Simulation summary

According to rev-vdW-DF2, HfPt2S3Se3 [No. 8] (with the lattice vectors of TiPt2S3Se3) has a calculated bandgap of 0.00 eV. At the r2SCAN level, Sc6IrCo5 [Cmmm] (+1.5% uniaxial strain along [001]) shows a calculated bandgap of 0.00 eV. At the HSE06 level, Sc3Au2Zn2Ge2 [No. 8] shows a calculated bandgap of 0.00 eV. At the HSE06+D3 level, Si2H6Cl5SeTa [Cmc21] shows a calculated bandgap of 3.65 eV. According to r2SCAN, K2NaLaF6 [No. 87] (+1.5% biaxial strain parallel to (001)) has a calculated bandgap of 7.02 eV. At the r2SCAN level, Ti4GaSn [No. 187] (-0.5% biaxial strain parallel to (0001)) shows a calculated bandgap of 0.00 eV. According to BEEF-vdW, Fe5Al3 [No. 65] (+0.75% uniaxial strain parallel to [001]) has a calculated bandgap of 0.00 eV. At the PBEsol level, Nb3V [No. 63] (-1% uniaxial strain parallel to [001]) shows a calculated bandgap of 0.00 eV. According to r²SCAN+rVV10, 1T-NbSe2 [No. 164] (sheared by +4.5% between the [0001] and [11-20] axes) has a calculated bandgap of 0.00 eV. In the lab, unstrained NbSe2 (P63/mmc) shows a band gap of 0 eV (a metal, no gap). At the HSE06+D3 level, SrPbBi4O8 [Cm] shows a calculated bandgap of 3.18 eV. According to r2SCAN, Ga5Al2As5Sb2 [R3m] (+4.5% uniaxial strain along [0001], other dimensions held) has a calculated bandgap of 0.00 eV. At the r²SCAN-L level, C8H6N2O2S4 [No. 2] shows a calculated bandgap of 1.35 eV. According to BEEF-vdW, RhNiAgRu3 [No. 38] has a calculated bandgap of 0.00 eV. At the HSEsol level, Ir2CoPdSi2 [No. 156] (-1% biaxial strain parallel to (0001)) shows a calculated bandgap of 0.00 eV. At the GW (G0W0@r²SCAN) level, SbSe2 [No. 12] shows a calculated bandgap of 1.18 eV. According to HISS, TiRhCoCd [No. 216] has a calculated bandgap of 0.00 eV. According to r2SCAN, Ta3Au [No. 65] (P = 8 GPa) has a calculated bandgap of 0.00 eV. Experiment gives Ta3Au (A15, Pm-3n) at ambient pressure a band gap of 0 eV (a metal, no gap). According to HISS, Ni8Mg [I4/mmm] has a calculated bandgap of 0.00 eV. According to r2SCAN, Sc4P2SbAsO16 [No. 71] (-1.2% uniaxial strain parallel to [010]) has a calculated bandgap of 1.50 eV. At the HSE06 level, In2Ga5As5Sb2 [No. 160] (P = 4 GPa) shows a calculated bandgap of 0.44 eV. At the HSE06 level, HfPd8 [No. 139] (+1% uniaxial strain parallel to [001]) shows a calculated bandgap of 0.00 eV. At the HSE06 level, TaPd [No. 129] (+1.5% biaxial strain parallel to (001)) shows a calculated bandgap of 0.00 eV. At the HSEsol level, LaFe2AlO6 [No. 123] shows a calculated bandgap of 0.00 eV. At the LDA level, Ti3Cr2C2N3 [No. 107] shows a calculated bandgap of 0.00 eV.